Calculated properties

As measured, AlAgTe2 (I-42d) has a = 6.29, c = 11.83 Å (chalcopyrite). PBE predicts that chalcopyrite AlAgTe2 has a unit cell dimension a of 6.410 angstrom and a unit cell dimension c of 12.234 angstrom.